SevenNet-0 (machine-learned potential) predicts that WS3 (tungsten trisulfide) [Pm-3m] ((001) plane strained biaxially by +3%) has a strain energy of 29.29 meV/atom and a half-trace of the in-plane stress tensor (compression negative) of 5.479 GPa.
GFN1-xTB (tight binding) gives wurtzite InN [P63mc] (-3% biaxial strain in the (10-10) plane) a strain energy of 12.70 meV/atom and a half-trace of the in-plane stress tensor (compression negative) of -3.958 GPa.
DFT (LDA) predicts that InGa2As2Sb [Imm2] ((001) plane strained biaxially by -1%) has a strain energy of 1.539 meV/atom and a half-trace of the in-plane stress tensor (compression negative) of -0.975 GPa.
optB86b-vdW+U predicts that ZnCr2O4 (zinc chromite) [Fd-3m] ((001) in-plane biaxial strain of +2.4%, no out-of-plane cell relaxation) (remark: not the ground state; doubtful: it includes the strain energy of another functional's geometry) has a strain energy of -0.101 meV/atom.
MACE-MPA-0 (machine-learned potential) gives hexagonal close-packed nickel (-1.6% uniaxial strain parallel to [1-100]) a strain energy of 2.087 meV/atom and a uniaxial stress σ (positive in tension) of -3.823 GPa.
revPBE gives ordered Mg0.5Zn0.5F2 [Cmmm] ((001) plane strained biaxially by -2.25%) a strain energy of 5.779 meV/atom and a half-trace of the in-plane stress tensor (compression negative) of -3.311 GPa.
DFT-PBE predicts that wurtzite gallium arsenide ((0001) in-plane biaxial strain of +3%, no out-of-plane cell relaxation) has a strain energy of 18.30 meV/atom and a half-trace of the in-plane stress tensor (compression negative) of 3.976 GPa.
DFT-PBEsol predicts that SiGe5N8 [Pm] (-1% uniaxial strain along [010]) has a strain energy of 1.551 meV/atom and a uniaxial stress σ (positive in tension) of -4.000 GPa.
PET-OMAD-S (machine-learned potential) gives RuCuAl4 [P4/mmm] ((110) plane strained biaxially by -1.5%) a strain energy of 4.169 meV/atom and a half-trace of the in-plane stress tensor (compression negative) of -2.917 GPa.
DFT-PBEsol gives cubic perovskite barium titanate (+0.5% uniaxial strain parallel to [110]) a strain energy of 0.228 meV/atom and a uniaxial stress σ (positive in tension) of 1.454 GPa.
MACE-MPA-0 (machine-learned potential) gives GeSi5 [C2/m] (uniaxial [010] strain of -4.5%, laterally clamped) a strain energy of 21.13 meV/atom and a uniaxial stress σ (positive in tension) of -7.245 GPa.
DFT-PBEsol predicts that ordered In0.5Al0.5N [R-3m] ((0001) in-plane biaxial strain of +1%, no out-of-plane cell relaxation) has a strain energy of 3.260 meV/atom and a half-trace of the in-plane stress tensor (compression negative) of 5.184 GPa.